| Compound | Symmetry | Method | Remark | Energy of mixing from BN and BP in the Fmm2 structure [meV/atom] |
|---|---|---|---|---|
| B2PN | Amm2 | HSE06 | doubtful: it includes the strain energy of another functional's geometry | 428.9 |